Simulation summary

[RPBE//rev-vdW-DF2] reaction Ru(cymene)(tmm)* → Ru(cyclo[C(CH(CH3)2)CHCHC(CH2)CHCH])(tmm)* + H* on Ru(0001) precovered with 5.0 H per nm², 1.59 nm² cell, cymene: p-cymene, tmm: trimethylenemethane (remark: the search may have missed a lower arrangement of the layer; the reactant is unbound in this method, so this means little): ETS − EIS, with the adsorbed reactant as initial state = 0.30 eV